Q: What does rSCAN give for Al4 Cu1 Ir3 (P2/m, No. 10) (remark: doubtful: it includes the strain energy of another functional's geometry)?
A: The E_f is -0.76 eV per atom.

Task: estimate the LDA result for Sc2RuNi (P4/mmm).
Answer: E_f -0.60 eV per atom

Q: What does r2SCAN+rVV10 give for Ni2 Pt1 Ta1 (P4/mmm, No. 123)?
A: The E_f is -0.37 eV per atom.

Task: estimate the r2SCAN result for Bi2 Cu1 F8 (C2/m, No. 12) (remark: doubtful: it includes the strain energy of another functional's geometry).
Answer: E_f -2.31 eV per atom

Task: estimate the MACE-MPA-0 (machine-learned potential) result for Al1 Fe5 Mn2 (I4/mmm, No. 139).
Answer: E_f -0.05 eV per atom

Task: estimate the BEEF-vdW result for Cd2 Pb1 S1 Se2 (Imm2, No. 44).
Answer: E_f -0.54 eV per atom

Q: What does PBEsol give for Ni1 O4 Sb1 (I41md, No. 109)?
A: The E_f is -1.20 eV per atom.

Q: What does PET-OMat-S (machine-learned potential) give for Bi1 Mn1 Na1 (P4/nmm, No. 129)?
A: The E_f is 0.13 eV per atom.